With HSE06 ΔSCF on r2SCAN+rVV10 geometries, we obtain for a Cl atom (in CH3Cl2Si; bonded to Si, and to Hf of the surface; one of 2 alike) of reacted SiMeCl3 (split into CH3Cl2Si (on Hf and O) and Cl (on Hf)) on bare m-HfO2(-111) surface (adsorbate coverage of 0.76 per nm²) (remark: its lab check passed, but had no case like this; other products may be lower) a BE(Cl 2p3/2) relative to E_vac of the surface prior to adsorption (single-line experimental calibration) of 205.59 eV.